Compound; Symmetry; Case; Theory; Remark; Largest atomic spin magnetic moment [Bohr magnetons]
LaCrS3; Pnma; -; r2SCAN+rVV10; -; 2.883
Mo8Cr4S8AsSe15; P3m1; -; r2SCAN+rVV10; doubtful: the moment doesn't fit the electron count, so bands are partly filled on this k-mesh; 2.397
Cu2BrCl3; Pm; -; HSE06+D3(BJ); -; 0.627
TiCr2TeS5; Cm; -; HISS; -; 2.932
CoTeMoO6; -; freestanding sheet; r2SCAN+rVV10; -; 2.644
LaMn2BSi2; P4/mmm; Al incorporated on the Si sublattice, substituted fraction x = 1/8; r²SCAN; -; 1.125
MnAg3S4; I-42m; (100) surface, 8.4 Å film; HSE12s; -; 3.848
BaV3O8; P2_1/m; -; r²SCAN; -; 0.703